When antimony trisulfide [P$\bar{1}$, #2] is calculated with r2SCAN+rVV10, the exfoliation energy is 18.4 meV/Å², the exfoliation energy is 100 meV/atom and the layer step in vacuum level is 0.02 eV.
When Nb$_{2}$AgSe$_{4}$S$_{2}$ [C2/m, #12] is calculated with r2SCAN+rVV10, the exfoliation energy is 22.7 meV/Å², the exfoliation energy is 82 meV/atom, the layer states at Fermi level is 0.51 per eV per atom, the layer work function is 5.52 eV and the layer thickness between outermost nuclei is 3.63 Å.
We ran r2SCAN+rVV10 on C$_{5}$H$_{8}$NO$_{4}$Tl [P2$_{1}$, #4] and found that its exfoliation energy is 34.7 meV/Å², its exfoliation energy is 23 meV/atom and its layer ionisation energy is 4.73 eV.
We ran r2SCAN+rVV10 on Zn(AsF6)2 [P-1] and found that its exfoliation energy is 15.3 meV/Å², its exfoliation energy is 23 meV/atom, its layer ionisation energy is 11.14 eV and its layer electron affinity is 5.61 eV.
When aluminum monoselenide [P6$_{3}$mc, #186] is calculated with r2SCAN+rVV10, the exfoliation energy is 14.4 meV/Å², the exfoliation energy is 44 meV/atom, the layer ionisation energy is 6.07 eV and the layer electron affinity is 3.78 eV.
When iron thiogallate [P$\bar{3}$m1, #164] is calculated with r2SCAN+rVV10, the exfoliation energy is 16.3 meV/Å², the exfoliation energy is 27 meV/atom, the layer ionisation energy is 4.57 eV and the layer electron affinity is 3.85 eV.
When niobium ditelluride [P$\bar{6}$m2, #187] is calculated with r2SCAN+rVV10, the exfoliation energy is 22.3 meV/Å², the exfoliation energy is 89 meV/atom and the layer ionisation energy is 5.19 eV.
We ran r2SCAN+rVV10 on chromium diselenide [P6$_{3}$/mmc, #194] and found that its exfoliation energy is 20.5 meV/Å², its exfoliation energy is 64 meV/atom, its exfoliation energy from a better stacking is 21.3 meV/Å² and its layer ionisation energy is 5.95 eV.
When PaOIBr [R3m, #160] is calculated with r2SCAN+rVV10, the exfoliation energy is 16.3 meV/Å², the exfoliation energy is 53 meV/atom, the layer step in vacuum level is 0.33 eV and the layer net moment is 1 μB per formula unit.
We ran r2SCAN+U+rVV10 on MnMo2F12 [P-1] and found that its exfoliation energy is 16.3 meV/Å², its exfoliation energy is 27 meV/atom, its layer ionisation energy is 7.70 eV, its layer electron affinity is 5.93 eV and its layer thickness between outermost nuclei is 7.37 Å.
When sodium octahydrotriborate [Pmmn, #59] is calculated with r2SCAN+rVV10, the exfoliation energy is 15.8 meV/Å², the exfoliation energy is 35 meV/atom, the exfoliation energy without relaxing the layer is 19.1 meV/Å² and the layer ionisation energy is 7.42 eV.
We ran r2SCAN+rVV10 on MnGe$_{2}$Se$_{4}$ [R$\bar{3}$m, #166] and found that its exfoliation energy is 21.1 meV/Å², its exfoliation energy is 36 meV/atom, its layer states at Fermi level is 0.24 per eV per atom, its layer work function is 5.18 eV and its layer thickness between outermost nuclei is 9.70 Å.
When GaSiAsS [P3m1] is calculated with r2SCAN+rVV10, the exfoliation energy is 15.1 meV/Å², the exfoliation energy is 43 meV/atom, the exfoliation energy from a better stacking is 16.0 meV/Å² and the layer step in vacuum level is 0.04 eV.
We ran r2SCAN+rVV10 on AuSr$_{2}$Ba [Cmcm, #63] and found that its exfoliation energy is 46.9 meV/Å², its exfoliation energy is 273 meV/atom, its layer states at Fermi level is 1.13 per eV per atom, its layer work function is 2.70 eV and its layer thickness between outermost nuclei is 4.84 Å.
We ran r2SCAN+rVV10 on Nb$_{3}$SI$_{3}$Br$_{3}$Cl [P3m1, #156] and found that its exfoliation energy is 16.1 meV/Å², its exfoliation energy is 68 meV/atom and its layer step in vacuum level is 0.43 eV.
When PdBa$_{6}$As$_{2}$ [C2/m, #12] is calculated with r2SCAN+rVV10, the exfoliation energy is 34.1 meV/Å², the exfoliation energy is 218 meV/atom, the layer states at Fermi level is 0.58 per eV per atom, the layer work function is 2.76 eV and the layer net moment is 0.30 μB per formula unit.
When PtLaI [P$\bar{3}$m1, #164] is calculated with r2SCAN+rVV10, the exfoliation energy is 13.7 meV/Å², the exfoliation energy is 38 meV/atom and the layer ionisation energy is 5.36 eV.
We ran r2SCAN+rVV10 on monoclinic CeSe2I2 [C2/m] and found that its exfoliation energy is 12.1 meV/Å², its exfoliation energy is 62 meV/atom and its exfoliation energy from a better stacking is 12.9 meV/Å².
We ran r2SCAN+rVV10 on C22H24Eu2O16 [P-1] and found that its exfoliation energy is 22.8 meV/Å², its exfoliation energy is 24 meV/atom, its exfoliation energy without relaxing the layer is 36.3 meV/Å² and its layer ionisation energy is 6.42 eV.
When CaAgTeBr [R-3m] is calculated with r2SCAN+rVV10, the exfoliation energy is 12.5 meV/Å², the exfoliation energy is 27 meV/atom, the layer ionisation energy is 5.32 eV and the layer electron affinity is 2.97 eV.
We ran r2SCAN+rVV10 on Nb$_{2}$MnS$_{6}$ [C2/m, #12] and found that its exfoliation energy is 21.5 meV/Å², its exfoliation energy is 70 meV/atom, its layer ionisation energy is 5.94 eV and its layer electron affinity is 5.75 eV.
We ran r2SCAN+rVV10 on LuTeBr [Pmmn, #59] and found that its exfoliation energy is 13.5 meV/Å², its exfoliation energy is 55 meV/atom and its layer ionisation energy is 5.51 eV.
When Nb$_{2}$TiSe$_{6}$ [C2/m, #12] is calculated with r2SCAN+rVV10, the exfoliation energy is 24.3 meV/Å², the exfoliation energy is 86 meV/atom, the exfoliation energy from a better stacking is 24.6 meV/Å², the layer states at Fermi level is 0.55 per eV per atom and the layer work function is 5.18 eV.
We ran r2SCAN+rVV10 on SnCrS$_{3}$ [P2$_{1}$/m, #11] and found that its exfoliation energy is 18.9 meV/Å², its exfoliation energy is 44 meV/atom and its layer ionisation energy is 5.63 eV.